| formula | symmetry | theory | remark | formation energy per atom [eV per atom] |
|---|---|---|---|---|
| LaBiGa2O6 | Imm2 | DFT-r2SCAN | - | -2.29 |
| Cd2Mg2SeTe3 | P3m1 | DFT (LDA) | doubtful: it includes the strain energy of another functional's geometry | -0.65 |
| TaRhAgCu | F-43m | DFT-PBEsol | - | 0.09 |
| HfTeCl2 | R3m | DFT-PBEsol | - | -0.99 |
| Zr3S3SeTe2 | Cm | r2SCAN+D3(BJ) | - | -1.39 |
| K5AuBi2 | R-3m | DFT-HSE06 | - | -0.46 |
| BaSr3Pd | Pm-3m | DFT-r2SCAN | - | -0.28 |
| YSbO4 | I41/a | MACE-MPA-0 (machine-learned potential) | - | -2.51 |
| Sr5Se2S2Te | Cm | DFT-PBEsol | - | -2.03 |
| Au5AgAl | P4/mmm | DFT-PBEsol | - | -0.16 |
| Mg3Zn3Se5Te | P3m1 | PBEsol+SOC | doubtful: it includes the strain energy of another functional's geometry | -0.87 |
| BaLa2Se3 | P-3m1 | MS0 | - | -2.12 |
| HgSn2ZnS4 | C2/m | DFT-r2SCAN | - | -0.42 |
| Zr2Pd2Ag2InAl | P-4m2 | DFT-PBEsol | - | -0.51 |
| MgSc2Pd3 | P4/mmm | DFT-r2SCAN | - | -0.88 |
| Mg2Pd2Zn | Immm | DFT-HSE06 | - | -0.67 |
| AgNiP | F-43m | DFT-HSE06 | doubtful: it includes the strain energy of another functional's geometry | 0.14 |
| SrAuGe3 | I4mm | DFT-PBEsol | - | -0.46 |
| Sc6Ag4AlIn | I4/mmm | DFT-PBEsol | - | -0.37 |
| Ca2Pd3Sb | R-3m | PBEsol+SOC | doubtful: it includes the strain energy of another functional's geometry | -0.79 |
| Hf3GeSn2 | P3m1 | optB88-vdW | - | 0.07 |
| BeCuAgSnTe4 | I-4 | DFT-r2SCAN | - | -0.24 |
| MgCd2O3 | Cc | DFT-PBEsol | - | -1.55 |
| ScSiSe3 | R-3 | MS2 | doubtful: it includes the strain energy of another functional's geometry | -1.13 |
| Pb4CdSnS6 | P-3m1 | PET-MAD-S 1.6 (machine-learned potential) | - | -0.66 |
| GeMoTe3 | R-3 | DFT-HSE06 | doubtful: it includes the strain energy of another functional's geometry | -0.14 |
| Nb4GeC2Sb | P-6m2 | DFT-HSE06 | doubtful: it includes the strain energy of another functional's geometry | -0.60 |
| Cd4HgS2Se3 | R3m | DFT-r2SCAN | - | -0.68 |
| CsCaLaBr6 | P312 | DFT-PBEsol | - | -2.12 |
| IrPS | P213 | MACE-MPA-0 (machine-learned potential) | - | -0.74 |
| Ni2Ge2STe3 | R3m | DFT-r2SCAN | - | -0.09 |
| Ti4N2PSe | P-6m2 | DFT-r2SCAN | - | -1.56 |